stibiocolumbite (NbSbO4) by HSE06 → calculated energy band gap 3.74 eV [experimental value: band gap 3.1 eV (powder)]
YCaBaKTe4 (P2/m, monoclinic) by r2SCAN+rVV10 → calculated energy band gap 1.69 eV